{"formula": "Mn7Fe", "sg": "Fm-3m", "case": "Co incorporated on the Mn sublattice (next to 12 Mn), 1 in 28", "xc": "r²SCAN", "remark": "doubtful: the cells may be in different spin or electronic states, so their differences needn't come from the stated change", "spin polarization near the Fermi level [%]": -10.20, "net spin magnetic moment per cell [μB]": 17.39, "largest atomic spin magnetic moment [μB]": 2.550}
{"formula": "Sr2NiZn2P3", "sg": "P63/mmc", "xc": "PBEsol", "remark": "doubtful", "spin polarization near the Fermi level [%]": -1.94}
{"formula": "CoPt5", "sg": "Cmmm", "case": "(010) surface, 5.8 Å film", "xc": "N12", "remark": "doubtful", "spin polarization near the Fermi level [%]": -33.61}
{"formula": "TaNb8", "case": "(100)-oriented film, about 10 Å thick, with Cr for the outermost Nb", "xc": "HSE06", "spin polarization near the Fermi level [%]": 5.41, "largest atomic spin magnetic moment [μB]": 3.505}
{"formula": "AuCu3-type USn3", "xc": "PBEsol", "remark": "not the ground state; doubtful", "spin polarization near the Fermi level [%]": 47.90, "largest atomic spin magnetic moment [μB]": 1.235}
{"formula": "TmCo2Ge2", "sg": "I4/mmm", "case": "(100) surface, 3.9 Å film", "xc": "PBEsol", "spin polarization near the Fermi level [%]": -77.58, "largest atomic spin magnetic moment [μB]": 1.318}
{"formula": "FePd2Zn", "case": "(110)-oriented film, about 8 Å thick, with Ag for the outermost Zn", "xc": "r²SCAN", "remark": "doubtful", "spin polarization near the Fermi level [%]": -49.63}
{"formula": "ScHfMn4", "sg": "F-43m", "case": "Re substituting for Mn, 1 in 16", "xc": "PBEsol", "remark": "doubtful: the average over energy may be far from the value at the Fermi level itself, and can even change the other way", "spin polarization near the Fermi level [%]": 22.97}
{"formula": "CoPt2Ni3", "sg": "Cm", "case": "(010) surface, 6.6 Å film", "xc": "r2SCAN+rVV10", "remark": "doubtful", "spin polarization near the Fermi level [%]": -60.49}
{"formula": "cubic BaFeO3", "sg": "Pm-3m", "case": "K incorporated on the Ba sublattice, 1 in 8", "xc": "r²SCAN", "remark": "doubtful", "spin polarization near the Fermi level [%]": 20.53}
{"formula": "VCl2I", "sg": "Amm2", "case": "Hf incorporated on the vanadium sublattice, 1 in 8", "xc": "r2SCAN+rVV10", "spin polarization near the Fermi level [%]": 99.37, "net spin magnetic moment per cell [μB]": 15, "largest atomic spin magnetic moment [μB]": 2.171}
{"formula": "L10 AuCu", "case": "Co incorporated on the Cu sublattice, 1 in 16", "xc": "r2SCAN+rVV10", "remark": "doubtful", "spin polarization near the Fermi level [%]": -13.87}
{"formula": "Sc2TiSnN", "sg": "P4/mmm", "case": "vanadium incorporated on the Sc sublattice, 1 in 12", "xc": "r²SCAN", "spin polarization near the Fermi level [%]": 4.60, "largest atomic spin magnetic moment [μB]": 1.925}
{"formula": "L12 PtNi3", "xc": "r²SCAN", "remark": "doubtful: the average over energy may be far from the value at the Fermi level itself, and can even change the other way", "spin polarization near the Fermi level [%]": -72.08}
{"formula": "Co2Pt", "case": "(001)-oriented film, about 11 Å thick, with Fe for the outermost Co", "xc": "LDA", "remark": "doubtful", "spin polarization near the Fermi level [%]": -53.90}
{"formula": "Fe3Pt4Ni", "sg": "Pmma", "case": "Mn substituting for Fe (site 2 of 3), 1 in 12", "xc": "r²SCAN", "spin polarization near the Fermi level [%]": -46.10, "net spin magnetic moment per cell [μB]": 48.72, "largest atomic spin magnetic moment [μB]": 4.002}
{"formula": "double perovskite barium dysprosium niobate", "case": "Mo incorporated on the Nb sublattice, 1 in 4", "xc": "PBEsol", "spin polarization near the Fermi level [%]": -93.70, "net spin magnetic moment per cell [μB]": 19}
{"formula": "Rb3NiO2", "sg": "P42/mnm", "case": "(100) surface, 12.5 Å film", "xc": "r²SCAN", "remark": "doubtful", "spin polarization near the Fermi level [%]": -62.44}
{"formula": "Co2TlSe2", "sg": "I4/mmm", "case": "(101) surface, 10.9 Å film", "xc": "HSE06", "remark": "doubtful", "spin polarization near the Fermi level [%]": 99.44}
{"formula": "Sc4CoCu3", "sg": "P4/mmm", "case": "(110) surface, 8.9 Å film", "xc": "HSE06", "spin polarization near the Fermi level [%]": -1.21, "largest atomic spin magnetic moment [μB]": 1.613}
{"formula": "YbNi4Au", "sg": "F-43m", "xc": "PBEsol", "spin polarization near the Fermi level [%]": -24.64, "largest atomic spin magnetic moment [μB]": 0.279}
{"formula": "Ag4Cu4PO5", "sg": "C2", "case": "close pair", "xc": "r²SCAN", "spin polarization near the Fermi level [%]": -11.48, "largest atomic spin magnetic moment [μB]": 0.619}
{"formula": "Nb4O5", "sg": "P42/nmc", "case": "Fe substituting for Nb, 1 in 16", "xc": "HSEsol", "spin polarization near the Fermi level [%]": -9.43, "net spin magnetic moment per cell [μB]": 1, "largest atomic spin magnetic moment [μB]": 3.415}
{"formula": "Sc3RhCo2", "sg": "P4/mmm", "case": "(101) surface, 11.8 Å film", "xc": "r²SCAN", "spin polarization near the Fermi level [%]": 18.18, "largest atomic spin magnetic moment [μB]": 1.736}